First-principles data

Q: What does r2SCAN meta-GGA give for Hg4Mg2Se5S in No. 1?
A: The V/N is 27.8 Å3/atom.